Computed values

Ga3In2S2 (gallium indium sulfide) (R-3m, No. 166) | DFT-r2SCAN | formation energy per atom -0.05 eV atom⁻¹
YIn2S3 (yttrium indium sulfide) (P-3m1, No. 164) | DFT-PBEsol | formation energy per atom -1.06 eV atom⁻¹
Ba-Ca-Au compound Ba2CaAu (P4/mmm, No. 123) | DFT-HSE06 | formation energy per atom -0.34 eV atom⁻¹
In3GaNAs3 (Cm, No. 8) | PET-OMAD-S (machine-learned potential) | formation energy per atom -0.02 eV atom⁻¹
CaMgSeS (Amm2) | DFT-r2SCAN | formation energy per atom -1.88 eV atom⁻¹
TaIr2B4 (tantalum iridium boride) (Immm, No. 71) | rVV10 (remark: doubtful: it includes the strain energy of another functional's geometry) | formation energy per atom -0.27 eV atom⁻¹
Pb4AsSbBr2 (P2/m) | DFT-r2SCAN | formation energy per atom -0.53 eV atom⁻¹
ZnMoN2 (zinc molybdenum nitride) (P6_3/mmc, No. 194) | PET-MAD-S 1.6+D3(BJ) (machine-learned potential) | formation energy per atom -0.51 eV atom⁻¹
ordered Hf0.5Ti1.5CN (P4/mmm, No. 123) | rev-vdW-DF2 (remark: doubtful: it includes the strain energy of another functional's geometry) | formation energy per atom -1.51 eV atom⁻¹
LuScN2 (C2/m) | DFT-r2SCAN | formation energy per atom -2.11 eV atom⁻¹
Hf2GaN (P63/mmc) | r2SCAN+D3(BJ)-ATM | formation energy per atom -1.25 eV atom⁻¹
Sc-Pd-Ag compound ScPd2Ag (P4/mmm, No. 123) | TM | formation energy per atom -0.65 eV atom⁻¹